Computed values

DD-RSH-CAM run on cubic strontium titanium trioxide (space group Pm-3m, #221), Ni interstitial defect (Ni_i) finished: closest nickel–oxygen distance, charge state +4 = 1.76 angstrom, closest nickel–oxygen distance, charge state +3 = 1.76 angstrom, closest nickel–oxygen distance, charge state +2 = 1.84 angstrom, closest nickel–oxygen distance, charge state +1 = 2.00 angstrom, closest nickel–oxygen distance, charge state 0 = 1.99 angstrom
HSE06 run on cubic magnesium monoxide (space group Fm-3m, #225), Ni interstitial defect (Ni_i) finished: closest nickel–oxygen distance, charge state +3 = 1.78 angstrom, closest nickel–oxygen distance, charge state +2 = 1.76 angstrom, closest nickel–oxygen distance, charge state +1 = 1.79 angstrom, closest nickel–oxygen distance, charge state 0 = 1.80 angstrom
r2SCAN run on α-tellurium(IV) oxide (space group P41212, #92), Ni dopant on a Te site (NiTe) (remark: this charge state isn't settled) finished: closest nickel–oxygen distance, charge state +3 = 1.87 angstrom, off-center displacement of Ni (charge state +3) = 1.13 angstrom, closest nickel–oxygen distance, charge state -1 = 1.83 angstrom, off-center displacement of Ni (charge state -1) = 0.46 angstrom, closest nickel–oxygen distance, charge state -2 = 1.91 angstrom, off-center displacement of Ni (charge state -2) = 0.31 angstrom
HSE06 run on tetragonal zirconium(IV) oxide (space group P42/nmc, #137), Ni dopant on a Zr site (NiZr) finished: closest nickel–oxygen distance, charge state -1 = 1.91 angstrom, off-center displacement of Ni (charge state -1) = 0.00 angstrom, closest nickel–oxygen distance, charge state -2 = 2.02 angstrom, off-center displacement of Ni (charge state -2) = 0.27 angstrom, closest nickel–oxygen distance, charge state -3 = 1.95 angstrom, off-center displacement of Ni (charge state -3) = 1.10 angstrom
HSE06 run on hexagonal lanthanum sesquioxide, Ni interstitial defect (Ni_i) finished: closest nickel–oxygen distance, charge state +4 = 1.95 angstrom, closest nickel–oxygen distance, charge state +3 = 1.77 angstrom, closest nickel–oxygen distance, charge state +2 = 2.20 angstrom, closest nickel–oxygen distance, charge state +1 = 1.92 angstrom, closest nickel–oxygen distance, charge state 0 = 1.77 angstrom, closest nickel–oxygen distance, charge state -2 = 2.19 angstrom
HSE06 run on rutile titanium(IV) oxide, Ni dopant on a Ti site (NiTi) (remark: this charge state isn't settled) finished: closest nickel–oxygen distance, charge state 0 = 1.88 angstrom, off-center displacement of Ni (charge state 0) = 0.00 angstrom, closest nickel–oxygen distance, charge state -1 = 1.91 angstrom, off-center displacement of Ni (charge state -1) = 0.00 angstrom, closest nickel–oxygen distance, charge state -2 = 2.05 angstrom, off-center displacement of Ni (charge state -2) = 0.00 angstrom
r2SCAN run on ferroelectric lithium metatantalate, Ni interstitial defect (Ni_i) finished: closest nickel–oxygen distance, charge state +4 = 1.85 angstrom, closest nickel–oxygen distance, charge state +3 = 1.88 angstrom, closest nickel–oxygen distance, charge state +2 = 2.04 angstrom, closest nickel–oxygen distance, charge state 0 = 1.82 angstrom